Calculated properties

Compound; Symmetry; System; Method; Result
SnGeSi; P3m1; (11-20) surface, 8.3 Å film, hydrogen-capped; PBEsol; electron affinity 3.5 eV
CoRh; P4/mmm, #123; -; PBE; "lattice constant a 2.659 Å; lattice constant c 10.68 Å; density 10.68 g/cm³; mean distance to the nearest neighbour 2.543 Å; shortest distance between two atoms 2.461 Å"